Calculated properties

According to r2SCAN, Ag2BaSiO4 (I222) has a ⟨q_Bader⟩(Ag) of 0.59 e, a ⟨q_Bader⟩(Ba) of 1.58 e, a ⟨q_Bader⟩(Si) of 3.29 e and a ⟨q_Bader⟩(O) of -1.51 e.
At the r2SCAN+rVV10 level, C2H12GaN2O11P3 (Cc) shows a ⟨q_Bader⟩(N) of -1.16 e, a ⟨q_Bader⟩(H) of 0.40 e, a ⟨q_Bader⟩(Ga) of 2.13 e, a ⟨q_Bader⟩(C) of 0.31 e, a ⟨q_Bader⟩(P) of 3.88 e and a ⟨q_Bader⟩(O) of -1.53 e.
According to r2SCAN, Sc6C3S (P2_1/m) has a ⟨q_Bader⟩(Sc) of 1.52 e, a ⟨q_Bader⟩(C) of -2.29 e and a ⟨q_Bader⟩(S) of -1.60 e.
According to r2SCAN+rVV10, C12H12CuN2O8 (P-1) has a ⟨q_Bader⟩(N) of -1.33 e, a ⟨q_Bader⟩(H) of 0.37 e, a ⟨q_Bader⟩(Cu) of 1.22 e, a ⟨q_Bader⟩(C) of 0.58 e and a ⟨q_Bader⟩(O) of -1.24 e.
According to r2SCAN, Pa3PbRb4O12 (Im-3m) has a ⟨q_Bader⟩(Rb) of 0.85 e, a ⟨q_Bader⟩(Pb) of 2.10 e, a ⟨q_Bader⟩(Pa) of 2.95 e and a ⟨q_Bader⟩(O) of -1.20 e.
According to r2SCAN, Y2CuAg (P4/mmm) has a ⟨q_Bader⟩(Y) of 1.54 e, a ⟨q_Bader⟩(Cu) of -1.58 e and a ⟨q_Bader⟩(Ag) of -1.51 e.
According to r2SCAN+rVV10, AmFr4O4 (C2/m) has a ⟨q_Bader⟩(Fr) of 0.77 e, a ⟨q_Bader⟩(Am) of 2.23 e and a ⟨q_Bader⟩(O) of -1.32 e.
According to r2SCAN, Sc6PSe5 (C2/m) has a ⟨q_Bader⟩(Sc) of 1.60 e, a ⟨q_Bader⟩(P) of -2.23 e and a ⟨q_Bader⟩(Se) of -1.47 e.
At the r2SCAN level, KHC3O2 (P2_1/c) shows a ⟨q_Bader⟩(K) of 0.88 e, a ⟨q_Bader⟩(H) of 0.04 e, a ⟨q_Bader⟩(C) of 0.53 e and a ⟨q_Bader⟩(O) of -1.25 e.
According to r2SCAN, Sn2Pt2BaLi (P-3m1) has a ⟨q_Bader⟩(Li) of 0.87 e, a ⟨q_Bader⟩(Ba) of 1.33 e, a ⟨q_Bader⟩(Pt) of -1.45 e and a ⟨q_Bader⟩(Sn) of 0.35 e.
According to r2SCAN, NbCrGe (Pnma) has a ⟨q_Bader⟩(Nb) of 0.92 e, a ⟨q_Bader⟩(Cr) of 0.44 e and a ⟨q_Bader⟩(Ge) of -1.36 e.
At the r2SCAN level, AgCu7 (I4/mmm) shows a ⟨q_Bader⟩(Cu) of 0.03 e and a ⟨q_Bader⟩(Ag) of -0.19 e.
At the r2SCAN level, 2H-silver indium oxide (P6_3/mmc) shows a ⟨q_Bader⟩(Ag) of 0.51 e, a ⟨q_Bader⟩(In) of 1.95 e and a ⟨q_Bader⟩(O) of -1.23 e.
According to r2SCAN, Mn4LaSi2 (Cmmm) has a ⟨q_Bader⟩(La) of 1.44 e, a ⟨q_Bader⟩(Mn) of 0.20 e and a ⟨q_Bader⟩(Si) of -1.12 e.
At the r2SCAN level, Ir3Ti4 (P-1) shows a ⟨q_Bader⟩(Ti) of 1.33 e and a ⟨q_Bader⟩(Ir) of -1.77 e.
According to r2SCAN+U, TiFeLu2O6 (P-1) has a ⟨q_Bader⟩(Lu) of 2.20 e, a ⟨q_Bader⟩(Fe) of 1.47 e, a ⟨q_Bader⟩(Ti) of 2.37 e and a ⟨q_Bader⟩(O) of -1.37 e.